First-principles data

r2SCAN gives LiNi2Si (space group Fm-3m) a lattice constant a of 5.486 Å.